DFT results

* rhombohedral ScHf2NbCo8 in No. 160, palladium replacing cobalt (PdCo) (site 2 of 4), site fraction 1/24: GAM electronic density of states near the Fermi level (within about 0.4 eV) 1.352 states/eV per atom
* tetragonal Zr2RuGe2 in No. 127: r2SCAN+rVV10 electronic density of states near the Fermi level (within about 0.4 eV) 0.386 states/eV per atom
* anti-ThCr2Si2-type La2BiO2: optB86b-vdW electronic density of states near the Fermi level (within about 0.4 eV) 0.166 states/eV per atom
* triclinic AgAuIn2Te8 in No. 2: DFT-r2SCAN electronic density of states near the Fermi level (within about 0.4 eV) 0.385 states/eV per atom, Voigt–Reuss–Hill shear modulus 14.06 GPa, VRH-averaged elastic modulus E 36.41 GPa, Poisson's ratio from the Hill-averaged bulk and shear moduli 0.295, polycrystalline longitudinal elastic wave velocity v_l 2.615 km s⁻¹, transverse wave speed c_T in a polycrystalline solid 1.411 km s⁻¹
* trigonal W5AlN6 in No. 156: DFT-r2SCAN electronic density of states near the Fermi level (within about 0.4 eV) 0.536 states/eV per atom
* orthorhombic Y3Ru2Al9 in No. 71: DFT-r2SCAN electronic density of states near the Fermi level (within about 0.4 eV) 0.380 states/eV per atom
* filled skutterudite ThPt4Ge12, zinc replacing platinum (ZnPt), site fraction 1/8: optB88-vdW electronic density of states near the Fermi level (within about 0.4 eV) 0.388 states/eV per atom
* tetragonal Fe3Co4Al in No. 123, gallium replacing aluminum (GaAl), site fraction 1/4: DFT-PBEsol electronic density of states near the Fermi level (within about 0.4 eV) 0.685 states/eV per atom, spin polarization P close to the Fermi level -44.67 %, net spin magnetization integrated over the cell 56.05 Bohr magnetons, largest atomic spin magnetic moment 2.785 Bohr magnetons
* monoclinic TiMoSi4 in No. 12: r2SCAN-L electronic density of states near the Fermi level (within about 0.4 eV) 0.460 states/eV per atom
* tetragonal TaW2 in No. 139: LAK electronic density of states near the Fermi level (within about 0.4 eV) 0.453 states/eV per atom
* Ti5In6 in Immm: DFT (LDA) electronic density of states near the Fermi level (within about 0.4 eV) 0.903 states/eV per atom
* TiMoSi in Pnma, Pt substituting for Mo, 1 in 8: DFT-HSE06 electronic density of states near the Fermi level (within about 0.4 eV) 0.404 states/eV per atom
* cubic UV2 in No. 227, lutetium replacing uranium (Lu_U), site fraction 1/8: DFT-HSE06 electronic density of states near the Fermi level (within about 0.4 eV) 1.105 states/eV per atom
* tetragonal ordered Zr3In0.75Ga0.25 in No. 123, neutral indium-on-zirconium antisite defect (InZr) (site 2 of 5), 32-atom supercell: HISS electronic density of states near the Fermi level (within about 0.4 eV) 0.682 states/eV per atom
* tetragonal Nb2VAu2 in No. 139, titanium replacing vanadium (Ti_V), site fraction 1/5: DFT-r2SCAN electronic density of states near the Fermi level (within about 0.4 eV) 0.711 states/eV per atom
* tetragonal Ba2TiMoO6 in No. 139: SCAN+rVV10 electronic density of states near the Fermi level (within about 0.4 eV) 0.351 states/eV per atom
* orthorhombic ordered Hf0.25Zr0.25Ti0.5Si2 in No. 25: HSE12 electronic density of states near the Fermi level (within about 0.4 eV) 0.196 states/eV per atom
* cubic Ba2MgPtO6 in No. 225: r2SCAN+SOC electronic density of states near the Fermi level (within about 0.4 eV) 0.552 states/eV per atom
* tetragonal Pd9AgBi2 in No. 123, neutral palladium-on-bismuth antisite defect (PdBi), 24-atom supercell: r2SCAN-L electronic density of states near the Fermi level (within about 0.4 eV) 0.865 states/eV per atom
* cubic FeSi (iron monosilicide) in No. 221, tin replacing silicon (SnSi), site fraction 1/16: DFT-PBEsol electronic density of states near the Fermi level (within about 0.4 eV) 0.531 states/eV per atom
* tetragonal Ag6Cu in No. 139, neutral silver-site vacancy (VAg) (site 2 of 3), 35-atom supercell: DFT-r2SCAN electronic density of states near the Fermi level (within about 0.4 eV) 0.259 states/eV per atom
* tetragonal BaLaTi2O6 in No. 123, neutral oxygen-site vacancy (VO) (site 2 of 3), 30-atom supercell: DFT-PBEsol electronic density of states near the Fermi level (within about 0.4 eV) 0.335 states/eV per atom
* monoclinic Pd5Au7 in No. 12: mBEEF electronic density of states near the Fermi level (within about 0.4 eV) 0.663 states/eV per atom
* trigonal CoSi4 in No. 152: rSCAN (remark: doubtful: the average over energy may be far from the value at the Fermi level itself, and can even change the other way) electronic density of states near the Fermi level (within about 0.4 eV) 0.213 states/eV per atom
* ε-Ti2N in P42/mnm, In substituting for Ti, 1 in 16: r2SCAN+SOC electronic density of states near the Fermi level (within about 0.4 eV) 0.512 states/eV per atom
* tetragonal Ta4W5 in No. 139, vanadium replacing tungsten (next to 8 W), site fraction 1/15: DFT (LDA) electronic density of states near the Fermi level (within about 0.4 eV) 0.726 states/eV per atom
* TaS2 (tantalum disulphide), nitrogen replacing sulfur (NS) in a sheet, N doping level: 4.17%: DFT-PBEsol electronic density of states near the Fermi level (within about 0.4 eV) 0.372 states/eV per atom
* triclinic Hf2Zr5TaN8 in No. 1: BEEF-vdW electronic density of states near the Fermi level (within about 0.4 eV) 0.284 states/eV per atom
* tetragonal CrCo4Ga3 in No. 123: DFT-PBEsol electronic density of states near the Fermi level (within about 0.4 eV) 0.719 states/eV per atom, spin polarization P close to the Fermi level 43.43 %, largest atomic spin magnetic moment 1.444 Bohr magnetons
* monoclinic PtIn5 in No. 11, (1 0 0)-oriented surface, thickness t = 12.5 Å: DFT-r2SCAN electronic density of states near the Fermi level (within about 0.4 eV) 0.392 states/eV per atom
* trigonal Hf3Ta2NbC6 in No. 164, scandium replacing hafnium (ScHf) (site 2 of 2), site fraction 1/9: DFT-r2SCAN electronic density of states near the Fermi level (within about 0.4 eV) 0.259 states/eV per atom
* trigonal Sc2TiB6 in No. 162, lutetium replacing scandium (LuSc), site fraction 1/12: DFT-r2SCAN electronic density of states near the Fermi level (within about 0.4 eV) 0.255 states/eV per atom